Simulation summary

NiO(100) at zero adsorbate coverage, etch step SOCl2(g) → Cl (on 1 Ni) + SOCl (on 2 Ni and 1 O), with the surface's Ni-O parted (SOCl2 breaking its S-Cl bond), simulation cell with a 1.38 nm² cross-section parallel to the surface by r²SCAN+rVV10 (remark: no Hubbard U; the saddle covers only a later part of the step; the saddle may be that of another motion) → Cl-S separation at the saddle point (bond broken in the reaction) 5.57 angstrom, lower-bound estimate of the imaginary harmonic frequency at the transition state 39 1/cm